DFT results

With r2SCAN+rVV10 with HSE06 band edges, we obtain for the RbSmSe$_2$(0001) [R$\bar{3}$m]/silicon(111) [Fd$\bar{3}$m] heterojunction, lattice match 2 (remark: 4f levels left out) a valence band lineup (RbSmSe$_2$ measured from Si) of 0.396 eV and a conduction band lineup (RbSmSe$_2$ measured from Si) of 1.79 eV.